{"compound": "Mo_5/α-cristobalite SiO₂(101), F coverage 4.9 per nm²", "system": "lowest-energy isomer identified, without surface reaction", "method": "r²SCAN+rVV10", "remark": "this method missed its lab check; rests on an intact structure that is metastable against reacting with the surface", "energy per atom to break the cluster up completely into isolated adatoms on the surface [eV]": 2.49, "energy cost of splitting off one atom as an isolated adatom [eV]": 3.62, "E_form per atom (vs. bulk metal) [eV]": 3.29, "energy released per atom on forming the adsorbed cluster from free gas-phase atoms (positive if exothermic) [eV]": 2.70, "energy to split into supported clusters of 3 and 2 atoms [eV]": 4.89}
{"compound": "reaction Hf(SiH₃)Cl₃(g) → HfCl₃(g) + SiH₃(g)", "method": "r²SCAN-D4//ωB97X-D3(BJ)", "remark": "not checked against measurements", "0 K bond dissociation energy [eV]": 2.50}
{"compound": "Ba-doped polar orthorhombic ZrO₂ (Pca2₁) with Ba on 3.12% of cation sites and charge-compensating vacancies on 1.56% of O sites", "system": "(001) film, equibiaxial strain -2%, one SQS realization, cell contents Zr₃₁BaO₆₃", "method": "LDA", "remark": "not checked against measurements", "unit-cell parameter a [Å]": 5.127, "cell length b [Å]": 4.917, "unit-cell edge c [Å]": 5.129}
{"compound": "Ni(100) surface carrying 25.0 adsorbed hydrogen atoms per nm², with no termination before adsorption", "system": "reaction H(g) → H(surface), 0.96 nm² surface cell", "method": "rev-vdW-DF2//r²SCAN+rVV10", "remark": "r2SCAN+rVV10 missed its lab check; a rebuilt layer, which a real surface needn't reach; its electronic state is in doubt", "avg. reaction energy, zero to current coverage [eV]": -2.77}
{"compound": "P42/mnm SnO₂ containing 5.7×10²⁰ Cl atoms/cm³ in place of 1.04% of the O atoms", "system": "neutral dopant superlattice, r2SCAN cell parameters of the undoped host, mm2 (C2v) symmetry at the dopant, SOC excluded", "method": "LAK on r²SCAN geometries", "remark": "not checked against measurements; another form is close in energy, and other methods may prefer it", "number of free electrons donated by each dopant atom": 1}
{"compound": "TiN(111), with a full layer of O in the places of the next N, and H on one O in three", "system": "dichlorobis(cyclopentadienyl)hafnium adsorbed, 0.93 nm² cell", "method": "r²SCAN+rVV10", "d_min(Cl_molecule–H_surface) [Å]": 2.18, "net QTAIM (Bader) charge of the adsorbed species [e]": 0.04}
{"compound": "V substituting for W in amorphous W₂N", "system": "mean of the per-site values", "method": "r²SCAN", "remark": "a learned potential made the glass", "Bader charge of V [e]": 0.91, "Bader volume of V [Å³]": 10.6, "magnetic moment of V [μ_B]": 0.1, "separation of the vanadium atom from its closest neighbor [Å]": 2.31}
{"compound": "H-terminated Si(100)-(2×1) (one H per dimer atom)", "system": "ordered monolayer of the alkene C13H26 (Si-H* + R-CH=CH2 → Si-CH2CH2R*, R = undecyl), grafting density 3.38 molecules/nm², 2 per simulation cell", "method": "BEEF-vdW on rev-vdW-DF2 geometries", "remark": "this kind of calculation missed its lab check; such changes were mostly too negative", "work function change upon coating (vacuum level shift, no band bending) [eV]": -0.63}
{"compound": "gas-phase dissociative electron attachment e⁻ + PtMe(cod) → Pt(cod)⁻ + CH3", "system": "cod: 1,5-cyclooctadiene", "method": "B2GP-PLYP-D3(BJ)//ωB97X-D3(BJ)", "remark": "not checked against measurements", "minimum energy thermochemically required for the reaction at 0 K [eV]": 1.97}
{"compound": "MoCp adsorbed on Mo(110) precovered with 10.7 O per nm²", "system": "1.12 nm² cell", "method": "optB88-vdW//rev-vdW-DF2", "remark": "the same calculation in rev-vdW-DF2 missed its lab check on clean surfaces; the layer has a lower arrangement that the search missed; it binds differently on the clean surface", "change in adsorption energy relative to the clean surface (positive = weaker binding) [eV]": 0.02}
{"compound": "hydroxylated (-111) face of monoclinic-phase HfO₂ bearing 2.3 terminal and 2.3 bridging OH groups per square nanometer", "system": "Cl atom (in Cl3Si; bonded to Si, and to Hf of the surface; one of 2 alike) of reacted SiCl4 (split into Cl3Si (on Hf and O) and Cl (on Hf)), adsorption density 0.76 nm⁻²", "method": "r²SCAN ΔSCF on r²SCAN+rVV10 geometries", "remark": "its lab check passed, but had no case like this; other products may be lower", "BE(Cl 2p3/2) relative to E_vac of the surface prior to adsorption (single-line experimental calibration) [eV]": 204.77}
{"compound": "adsorbate-free Cu (111) facet", "system": "C atom (bonded to 2 H, C and I) of intact adsorbed EtI, adsorption density 1.14 nm⁻²", "method": "r²SCAN+rVV10", "length of the C–H bond [Å]": 1.09, "length of the C–C bond [Å]": 1.50, "length of the C–I bond [Å]": 2.23, "perpendicular height above the outermost heavy atom of the adsorbate-free substrate [Å]": 3.4}